DFT results

compound & symmetry & system & functional & remark & result \\
\hline
ZnInGaO4 & R3m & Rh on In's site & r²SCAN with HSE06 band edges & such peaks were too low in GaN & emission maximum assuming radiative electron capture by a center of charge +1 1.03 eV \\
Al at the bcc Mo Σ17 (530)[001] symmetric tilt grain boundary & - & Γ = 1/0.87 atoms/nm² & GGA-PBEsol & only its sign in r2SCAN was checked against measurements & Rice-Wang change in work of separation per solute atom, solute at its most stable site on either fracture surface (negative if embrittling) -1.11 eV \\
H$_2$(ads) → 2 H(ads) on Ru(0001) with 13.8 preadsorbed H atoms per nm² & - & A = 1.02 nm² & rev-vdW-DF2 & this method missed its lab check on clean surfaces' barriers & energy barrier for the surface reaction from the adsorbed initial state 0.01 eV; activation energy of the reverse reaction from the separately adsorbed products 0.78 eV; transition-state energy relative to the gas-phase reactant -0.23 eV; ΔΔE_TS (covered − clean, each vs. gas phase) 0.26 eV \\
reaction Ti(N(CH3)2)3(Cp)* → Ti(N(CH3)2)2(Cp)* + N(CH3)2* on N/Ti-terminated TiN(100) & - & - & harmonic transition-state theory on optB88-vdW//rev-vdW-DF2 & the same calculation in rev-vdW-DF2 missed its lab check on barriers & decadic logarithm of the forward rate coefficient in s⁻¹ at 200 °C -0.7; decadic logarithm of the forward rate coefficient in s⁻¹ at 300 °C 1.2; decadic logarithm of the forward rate coefficient in s⁻¹ at 400 °C 2.5; log10 k$_b$ (s⁻¹ per site, unit coverages) at 300 °C -11.3; log10 of the reaction probability per gas-surface collision at 300 °C -8.6 \\
O at the Σ17 (410)[001] symmetric tilt grain boundary in fcc Cu & - & areal solute density 1.26 atoms/nm² & GGA-PBEsol & the same calculation in r2SCAN missed its lab check & segregation energy at the most stable site, relative to the most stable site in bulk Cu (negative = bound) -1.28 eV \\
CoAl & Pm-3m & free-standing 0.93 nm diameter [110] nanowire, 24 atoms per repeat, as Al12Co12, 300 K, current along the wire & GGA-PBEsol & not checked against measurements & ballistic conductance 6.18 G₀; ballistic Landauer conductance per cross-sectional area G/A 0.708 ×10¹⁵ S/m²; specific ballistic conductance (G/A) divided by its bulk value 1.62; σ/σ$_{bulk}$ (same constant τ) 1.10; percentage of ballistic conductance carried by majority-spin electrons 47 % \\
TaC & Fm$\bar{3}$m & diffusion of interstitial F, host C pushed off its site and replaced by F in the relaxed initial state & RPBE on rescaled r²SCAN geometries & not checked against measurements & E$_m$ (3D diffusion, without ZPE) 1.22 eV; E$_m$ for 3D diffusion (incl. r2SCAN ZPE) 1.23 eV \\
one Hf atom on unsupported 1H-MoS$_2$ monolayer with three S columns removed around a single ring & - & at its adsorption site & r²SCAN+rVV10 & this method missed its lab check & distance from the sheet's mid-plane 1.72 Å \\
Pca2_1 ZrO$_2$ (101) slab in vacuum (4 cation layers) & - & c as polar axis, positive polar surface functionalized with OH⁻ and negative one with H⁺, areal density 1 per 37 Å² each & r²SCAN+rVV10 & not checked against measurements & mid-film polar off-centering as a proportion of bulk, measured along the bulk off-centering direction 132 %; size of the in-plane polar shift between the cation and anion sublattices in the middle of the film 0.254 Å; surface-normal component of the polar displacement at mid-thickness (cations vs. anions, toward the positive face) 0.286 Å \\
phosphorus-doped 4H-SiC (P6_3mc) with [P_Si] = 3.8×10²⁰ cm⁻³ (0.781% of that sublattice) & - & periodic array of neutral dopants, site beside 4 C (quasi-cubic), at the undoped r2SCAN lattice, site symmetry 3m & r²SCAN & not checked against measurements; another form is close in energy, and other methods may prefer it & spin–orbit coupling (SOC) contribution to the Fermi level position above the conduction band bottom for rigid-band filling of the pure host to the same electron density 0.000 eV \\
baddeleyite-type HfO$_2$ & - & Ir$_{i}$ defect, net spin moment: 1 μB for charge 0, 0 μB for charge -1, metastable defect configuration for charge 0 & HISS & one charge is never the lowest (negative U); the host also self-traps holes; such values missed their lab check & vertical photoluminescence energy for hole capture at charge -1 3.05 eV; vertical optical transition energy for hole ionization at q = 0 5.37 eV \\
(0001)-oriented β-Si$_3$N$_4$ covered by NH$_2$ and NH species at respective areal densities of 6.0 and 6.0 per nm² & - & etch step (*N)2(*NH)Si(OCH3) + H2O(g) → (*N)2Si(OCH3)(OH)···*NH2 (H2O adding across the Si-N back bond (to *NH)), in-plane cell area of 1.50 nm² & r²SCAN+rVV10 & this method missed its lab check on barriers & energy barrier from the adsorbed reactants to the transition state 1.93 eV; relative TS energy (separated reactants = 0) 1.40 eV; reverse activation energy 0.58 eV \\
adsorbed HCN on Rh(111) & - & - & detailed balance with unit sticking on rev-vdW-DF2 & this method missed its lab check on binding energies & desorption rate constant at 200 °C, log10(k/s⁻¹) 0.9; desorption rate constant at 300 °C, log10(k/s⁻¹) 3.6; desorption rate constant at 400 °C, log10(k/s⁻¹) 5.5 \\
tetragonal (P42/nmc) phase of ZrO$_2$ doped with Y on 12.5% of cation sites, with 3.12% of the O sites vacant for charge compensation & - & in-plane cell vectors of the polar phase's (001) plane scaled by +2% biaxial strain, own orientation of lowest energy, one special quasi-random Zr$_{28}$Y$_4$O$_{62}$ cell & GGA-PBEsol & the same calculation in r2SCAN+rVV10 missed its lab check; the tetragonal cell is distorted, and is tetragonal only on average & direction-averaged clamped-strain static permittivity 31.9; static permittivity normal to the film at fixed strain, with its fourfold axis in the film's plane 35.4; smallest eigenvalue of the static ε$_r$ tensor at zero strain change 23.2; intermediate principal low-frequency dielectric constant at constant strain, ionic plus electronic 34.9; maximum principal static dielectric constant, strain-clamped 37.6 \\
regular-density glassy SiO$_2$ (structure created by bond switching) & - & one CH4 molecule, site of lowest insertion energy in one supercell, nearest atom of the unperturbed glass 3.2 Å from its center, tightest contact H–O 2.65 Å & r²SCAN+rVV10 & not checked against measurements; the glass is a bond-switching model & insertion energy (from the gas phase, negative when bound) -0.34 eV; ZPE term in the dissolution energy 0.04 eV \\
gaseous CHBrI & - & name: bromoiodomethyl radical & binary-encounter-Bethe (BEB) theory on Hartree-Fock orbitals with an ωB97M-V threshold & not checked against measurements & k$_{ion}$ (Maxwellian electrons, k$_{BT}$ = 2 eV) 5.6e-16 m³/s; k$_{ion}$ (Maxwellian electrons, k$_{BT}$ = 3 eV) 3.8e-15 m³/s; k$_{ion}$ (Maxwellian electrons, k$_{BT}$ = 5 eV) 2.1e-14 m³/s; k$_{ion}$ (Maxwellian electrons, k$_{BT}$ = 10 eV) 9.5e-14 m³/s \\
Ir & Fm$\bar{3}$m & Bi solute substituting for Ir at the edge dislocation with Burgers vector 1/2⟨110⟩, b = 1/2⟨110⟩, line direction ⟨112⟩, slip plane (111), defect spacing of 9.4 Å along the line & GGA-PBEsol & - & shortest interatomic distance to Bi in the bulk crystal 2.77 Å; q_Löwdin(Bi), bulk 0.10 e \\
O₂Si≡Si• centre near the SiO$_2$/Si(110) interface & - & 1.4 Å into the amorphous SiO2 from interface 1, total charge 0, reaction: Si• + HF → Si-F + H & HSE06 & one path at one site in one model; the released atom ends up bonded, not free; more than one step, with one saddle converged; not checked against measurements & E$_{TS}$ − E(DB⁰) − E(HF, gas) 0.23 eV \\
Sb(C$_2$O$_4$)(OH)$_2$⁻ (aq) & - & seesaw, singlet, ligand bound by 2 carboxyl O; ligand, in any protonation state: oxalate & B3LYP-D4/C-PCM with no outer waters & - & O–H bond length of the H with the most positive partial charge 0.972 Å; zero-point energy 134.6 kJ mol⁻¹; ligancy of Sb 4 \\
3C-SiC & - & F$_{i}$ defect, q = +1 & GGA-PBEsol & from a small supercell, whose images affect the defect strongly; rough, as an atom is too loosely held to be harmonic & on-site force constant of F along the softest direction 1.7 eV/Å²; on-site IFC of F (intermediate axis) 6.5 eV/Å²; maximum principal value of the onsite force-constant tensor Φ$_{ii}$ of the fluorine atom 38.5 eV/Å² \\
Zr$_2$InN MAX phase & - & - & r²SCAN + Boltzmann transport with electron-phonon scattering & this method missed its lab check on Hall coefficients for a constant mean free path & initial slope dρ_H/dB of the ordinary Hall resistivity for B ∥ a at 295 K (negative if electron-like) -7.07 ×10⁻¹⁰ m³/C; normal Hall coefficient at 295 K in a weak magnetic field parallel to c (negative for n-type conduction) -4.11 ×10⁻¹⁰ m³/C; ordinary ⟨R$_H$⟩ (295 K, B → 0, orientation average) -6.08 ×10⁻¹⁰ m³/C; 295 K Hall mobility calculated from directional means (phonon scattering only) 20 cm²/Vs \\
HfZrO4 & Pc & C on O's site next to a vacancy of O, polar orthorhombic phase, Hf and Zr in alternate (001) planes, charge +3, spin 1/2, on the O site with 1 Hf and 2 Zr at a mean 2.11 Å and the O site with 2 Hf and 1 Zr at a mean 2.11 Å, about C1 symmetry, nucleus: Hf with 5 O at 2.05 to 2.11 Å and 1 C at 2.19 Å, 2.19 Å from the atom with the most spin & HSE06 & the isotropic part lacks core polarization & smallest-magnitude principal value of the ¹⁷⁷Hf hyperfine tensor 108 MHz; intermediate-magnitude principal value of the ¹⁷⁷Hf hyperfine tensor 110 MHz; largest-magnitude principal value of the ¹⁷⁷Hf hyperfine tensor 152 MHz \\
hydrogen-covered silicon (001)-2×1 surface containing nonrebonded SB steps & - & reaction SiCl2(g) + H* → SiHCl2* (insertion in a surface bond) at a surface Si atom at a step's edge, surface supercell of 4.73 nm² & transition-state theory on RPBE//r²SCAN+rVV10 & not checked against measurements & lg(r/s⁻¹) per free surface site, gas → TS, 1 Torr, 400 °C -7.3; lg(r/s⁻¹) per free surface site, gas → TS, 1 Torr, 600 °C -5.3; lg(r/s⁻¹) per free surface site, gas → TS, 1 Torr, 800 °C -4.1; lg(r/s⁻¹) per free surface site, gas → TS, 1 Torr, 1000 °C -3.2 \\
substitutional In at the W site 3.1 Å below the Si-terminated (112) surface of tetragonal WSi$_2$ & - & - & rev-vdW-DF2 & metastable, as a structure with a displaced host atom lies lower & height of In relative to the top atomic plane of the clean surface -2.77 Å; off-center displacement of In 0.38 Å; nearest-neighbor In–Si distance 2.73 Å; nearest-neighbor In–W distance 2.99 Å; In Bader charge 0.43 e; maximal displacement magnitude among host atoms 1.07 Å \\